{"formula": "Ta-Ga compound Ta₅Ga₃", "sg": "I4/mcm, no. 140", "xc": "r2SCAN meta-GGA", "DOS(E_F) [per eV per atom]": 0.54}
{"formula": "Sr-Cu-Ag compound Sr₃CuAg₃", "sg": "C2/m, no. 12", "xc": "r2SCAN meta-GGA", "DOS(E_F) [per eV per atom]": 0.54}
{"formula": "cesium mercury cadmium bromide (Cs₃Hg₂CdBr₉)", "sg": "P3̄m1, no. 164", "xc": "r2SCAN+rVV10", "DOS(E_F) [per eV per atom]": 0.045}
{"formula": "gold zinc silicide (Au₈Zn₂Si)", "sg": "Cm, no. 8", "xc": "r2SCAN meta-GGA", "DOS(E_F) [per eV per atom]": 0.22}
{"formula": "Pd-Cu-Al compound PdCu₃Al₄", "sg": "P4/mmm, no. 123", "xc": "r2SCAN meta-GGA", "DOS(E_F) [per eV per atom]": 0.18}
{"formula": "nickel ruthenium copper silicide (NiRuCuSi)", "sg": "F4̄3m, no. 216", "xc": "r2SCAN meta-GGA", "DOS(E_F) [per eV per atom]": 0.44}
{"formula": "silver palladium fluoride (Ag₃PdF₈)", "sg": "C222, no. 21", "xc": "r2SCAN meta-GGA", "DOS(E_F) [per eV per atom]": 0.47}
{"formula": "Nb2PdSi2", "sg": "C2/m", "xc": "r2SCAN meta-GGA", "DOS(E_F) [per eV per atom]": 0.20}